| compound | symmetry | theory | remark | result |
|---|---|---|---|---|
| CsAlTe2 | C2/c | LDA | - | atomic volume 37.8 Å³ per atom |
| HgCdZn<sub>2</sub>Se<sub>4</sub> | Pmm2 | PET-OMat-S (machine-learned potential) | - | bulk modulus B 49 GPa |
| TaRhRuCu | F-43m | PET-OMat-S (machine-learned potential) | - | VRH shear modulus G 47.92 GPa; VRH Young's modulus 133.8 GPa; C11 226.2 GPa; C12 207.4 GPa; C44 118.5 GPa; ν (Hill average) 0.396 |
| Ti<sub>2</sub>Cu<sub>3</sub>Ga | P4/mmm | rVV10 | - | total magnetic moment per atom 0.16 μ_B/atom |
| Ti<sub>6</sub>AgTe<sub>2</sub> | P-62m | PBEsol | doubtful: the average over energy may be far from the value at the Fermi level itself, and can even change the other way | DOS within ~0.2 eV of E<sub>F</sub> 0.835 states/eV per atom |
| Ca<sub>2</sub>MgY | P4mm | WC | - | ΔH<sub>f</sub> 0.01 eV per atom |
| Al<sub>2</sub>NP | R3m | N12 | without LO-TO splitting | highest phonon wavenumber at q = 0 (without LO–TO splitting) 658 1/cm |
| MgSr<sub>2</sub>Zn | P4/mmm | PBEsol | - | mass per unit volume 3.513 g/cc; mean nearest-neighbour (NN) spacing 3.385 angstrom; length of lattice vector a 3.923 angstrom; lattice constant c 8.135 angstrom; average nearest-neighbor distance at the 13-coordinate Sr site 3.609 angstrom |
| Hf<sub>2</sub>TaIn | P4/mmm | PBEsol | - | lowest optical-branch frequency at the BZ center (negative for an imaginary mode) 110.7 1/cm; basal-plane resistivity due to electron-phonon scattering at 300 K 33.11 uOhm cm; ρ<sub>c</sub> (phonon-limited, 300 K) 92.58 uOhm cm; EPC constant λ 0.728; 300 K electron mean free path 2.823 nm |
| Sc<sub>2</sub>Se<sub>3</sub> | R-3 | PET-OMat-S (machine-learned potential) | - | atomic volume 25.0 Å³ per atom |
| La<sub>2</sub>AuGe | Amm2 | r2SCAN | - | room-temperature resistivity 95.2 uOhm cm |
| BiSbSe<sub>3</sub> | P2/m | PET-MAD-S 1.6+D3(BJ) (machine-learned potential) | - | bulk modulus B 36 GPa |